1. Mg_2 on low-temperature (α) cristobalite SiO2(101), 4.9 F·nm⁻², best structure from the search, no reaction with the substrate: HSE06+D3(BJ)//r2SCAN+rVV10 (remark: the same calculation in r2SCAN+rVV10 missed its lab check) binding energy per atom relative to isolated adatoms (positive = bound) 0.06 eV, energy to remove one atom from the cluster as an isolated adatom 0.12 eV, average binding energy per atom of the supported cluster, free-atom reference (positive = bound) 0.33 eV
2. Bi_3 on fully CH3-terminated Si(111) (one CH3 on each top Si atom), best structure from the search, no reaction with the substrate: rev-vdW-DF2 (remark: the same calculation in r2SCAN+rVV10 missed its lab check) binding energy per atom relative to isolated adatoms (positive = bound) 1.70 eV, energy to remove one atom from the cluster as an isolated adatom 2.22 eV, average binding energy per atom of the supported cluster, free-atom reference (positive = bound) 1.86 eV
3. a 3-atom Bi cluster on bare InP(110), lowest form found, unreacted with the surface: r2SCAN+rVV10 (remark: this method missed its lab check) binding energy per atom relative to isolated adatoms (positive = bound) 0.48 eV, energy to remove one atom from the cluster as an isolated adatom 0.91 eV, average binding energy per atom of the supported cluster, free-atom reference (positive = bound) 2.34 eV
4. 2-atom Bi nanocluster on the clean (10-10) face of wurtzite-type ZnO, best structure from the search, no reaction with the substrate: r2SCAN+rVV10 (remark: this method missed its lab check) binding energy per atom relative to isolated adatoms (positive = bound) 0.64 eV, energy to remove one atom from the cluster as an isolated adatom 1.29 eV, average binding energy per atom of the supported cluster, free-atom reference (positive = bound) 2.21 eV
5. Mg4 cluster adsorbed on monolayer MoTe2, best structure from the search, no reaction with the substrate: HSE06+D3(BJ)//r2SCAN+rVV10 (remark: the same calculation in r2SCAN+rVV10 missed its lab check) binding energy per atom relative to isolated adatoms (positive = bound) 0.43 eV, average binding energy per atom of the supported cluster, free-atom reference (positive = bound) 0.91 eV, energy to split into supported clusters of 2 and 2 atoms 0.98 eV
6. Sb_4 on OH-covered monoclinic HfO2(-111) (terminal OH: 2.3 nm⁻², bridging OH: 2.3 nm⁻²), best structure from the search, no reaction with the substrate: rev-vdW-DF2 (remark: the same calculation in r2SCAN+rVV10 missed its lab check) binding energy per atom relative to isolated adatoms (positive = bound) 1.64 eV, energy to remove one atom from the cluster as an isolated adatom 2.56 eV, average binding energy per atom of the supported cluster, free-atom reference (positive = bound) 2.58 eV, energy to split into supported clusters of 2 and 2 atoms 2.00 eV
7. a 5-atom Nb cluster on β-Si3N4(10-10) with 4.5 NH2 and 4.5 NH per nm², lowest form found, unreacted with the surface: r2SCAN+rVV10 (remark: this method missed its lab check; rests on an intact structure that is metastable against reacting with the surface) binding energy per atom relative to isolated adatoms (positive = bound) 2.41 eV, E/atom above the bulk metal 2.61 eV, average binding energy per atom of the supported cluster, free-atom reference (positive = bound) 4.15 eV, energy to split into supported clusters of 3 and 2 atoms 4.06 eV
8. GaAs(110)-supported Pd_3 cluster (bare support), best structure from the search, no reaction with the substrate: rev-vdW-DF2 (remark: the same calculation in r2SCAN+rVV10 missed its lab check; an atom lies within the surface; a much lower form may have been missed; rests on an intact structure that is metastable against reacting with the surface; the heaped form may be barely stable, or a saddle; the flat form isn't level) binding energy per atom relative to isolated adatoms (positive = bound) -0.03 eV, energy to remove one atom from the cluster as an isolated adatom 0.12 eV, E/atom above the bulk metal 0.48 eV, average binding energy per atom of the supported cluster, free-atom reference (positive = bound) 3.55 eV
9. Ti(0001)-supported Mn4 cluster, best structure from the search, no reaction with the substrate: r2SCAN+rVV10 (remark: this method missed its lab check; rests on an intact structure that is metastable against reacting with the surface; the slab's magnetism may be an artefact; its magnetic state differs between methods) binding energy per atom relative to isolated adatoms (positive = bound) 0.12 eV, energy to remove one atom from the cluster as an isolated adatom 0.12 eV, average binding energy per atom of the supported cluster, free-atom reference (positive = bound) 3.21 eV, energy to split into supported clusters of 2 and 2 atoms 0.23 eV
10. a 3-atom In cluster on bare C54-TiSi2(001), lowest form found, unreacted with the surface: PBEsol (remark: the same calculation in r2SCAN+rVV10 missed its lab check; rests on an intact structure that is metastable against reacting with the surface; the thin slab distorts; the surface is metastable, as it has a lower form) binding energy per atom relative to isolated adatoms (positive = bound) 0.21 eV, energy to remove one atom from the cluster as an isolated adatom 0.14 eV, average binding energy per atom of the supported cluster, free-atom reference (positive = bound) 2.84 eV
11. 2-atom Ta cluster on the bare, p(2×2)-reconstructed Ge(100) surface with buckled dimers, lowest-energy structure found, surface reactions included: HSE06+D3(BJ)//r2SCAN+rVV10 (remark: the same calculation in r2SCAN+rVV10 missed its lab check; may include a change of the surface itself; an atom lies within the surface; the lowest form lies wholly beneath the top layer; it reacts with the surface, and a lower structure may well be missing; the program warned about an electronic state) binding energy per atom relative to isolated adatoms (positive = bound) -0.16 eV
12. a 6-atom In cluster on Ir(111), lowest form found, unreacted with the surface: PBEsol (remark: the same calculation in r2SCAN+rVV10 missed its lab check; a larger cell may hold a lower, longer shape) binding energy per atom relative to isolated adatoms (positive = bound) 0.10 eV, energy to remove one atom from the cluster as an isolated adatom 0.17 eV, average binding energy per atom of the supported cluster, free-atom reference (positive = bound) 3.69 eV, energy to split into supported clusters of 4 and 2 atoms 0.21 eV, energy to split into supported clusters of 3 and 3 atoms 0.11 eV